Computed values

Formula & Symmetry & System & Theory & Remark & Substitution energy [eV] \\
\hline
chalcopyrite zinc germanium diarsenide & - & Pt incorporated on the Ge sublattice, sublattice concentration 1/8 & r²SCAN+rVV10 & - & 1.02 \\
Al2AsP & #1 & Sb incorporated on the As sublattice (site 4 of 4), sublattice concentration 1/8 & MACE-MPA-0 (machine-learned potential) & - & 0.94 \\
AgS4YZr & #74 & As incorporated on the S sublattice (next to 1 Ag, 2 Y and 1 Zr), sublattice concentration 1/16 & PET-OMat-S (machine-learned potential) & - & 2.68 \\
hcp Y & P63/mmc & Ta substituting for Y, 1 in 36 & hybrid DFT (HSE06) & - & 1.60 \\
HgTe2Zn & #1 & Bi incorporated on the Zn sublattice (site 1 of 3), sublattice concentration 1/6 & TM & doubtful: it includes the strain energy of another functional's geometry & 1.34 \\
BPd3 & #62 & Au incorporated on the Pd sublattice (14-fold site), sublattice concentration 1/24 & DFT (LDA) & doubtful: it includes the strain energy of another functional's geometry & 0.53 \\
CaCuScSe3 & #63 & Pt incorporated on the Cu sublattice, sublattice concentration 1/6 & DFT (r2SCAN) & - & 1.13 \\
Bi2O9Si3 & #176 & H incorporated on the O sublattice (next to 2 Si), sublattice concentration 1/18 & MACE-MPA-0 (machine-learned potential) & - & 4.66 \\
Cu4TeSe5 & Pmmn & P substituting for Se (next to 4 Cu), 1 in 20 & DFT (r2SCAN) & - & 0.78 \\
Rh5Sb4Sr2 & #69 & Ge incorporated on the Sb sublattice, sublattice concentration 1/12 & DFT (LDA) & doubtful: it includes the strain energy of another functional's geometry & -0.42 \\
Nb3B4 & C2/m & In substituting for Nb (7-fold site), 1 in 15 & hybrid DFT (HSE06) & - & 4.27 \\
Ge2SiSn & #160 & Ga incorporated on the Sn sublattice (site 2 of 2), sublattice concentration 1/8 & PET-OMAD-S (machine-learned potential) & - & -0.23 \\
As7Ga4In4Sb & #6 & Mg incorporated on the In sublattice (site 4 of 4), sublattice concentration 1/8 & DFT (r2SCAN) & - & -0.08 \\
Pb4SSeTe2 & R-3m & Cl substituting for Se, 1 in 4 & DFT-PBEsol & doubtful & -0.22 \\
NbTa2W4 & #8 & Hf incorporated on the Ta sublattice (8-fold site), sublattice concentration 1/8 & DFT-PBEsol & - & 0.63 \\
Mo2Si5Ti4 & #15 & Ge incorporated on the Si sublattice (next to 4 Mo, 3 Si and 3 Ti), sublattice concentration 1/20 & DFT (r2SCAN) & - & 0.50 \\